Task: estimate the HSE06//r²SCAN+rVV10 result for the removal of one surface atom as GeF(g) on partially F-substituted Ge(111):H (one H per top Ge atom, 0.8 H nm⁻² exchanged for F) (1.25 nm² surface cell) (remark: not checked against measurements; an upper bound).
Answer: removal energy at the easiest site found, with any ligands taken from the surface 4.77 eV

Q: What does RPBE//r²SCAN+rVV10 give for the removal of one surface atom as SiH4(g) on H-saturated 4H-SiC(000-1) (one H on each topmost C) after 4.1 H/nm² of adsorption (0.98 nm² surface cell) (remark: not checked against measurements; a rebuilt layer, which a real surface needn't reach; an upper bound; on the hexagonally stacked one of this polytype's two terraces)?
A: The removal energy at the easiest site found, with any ligands taken from the surface is 4.32 eV.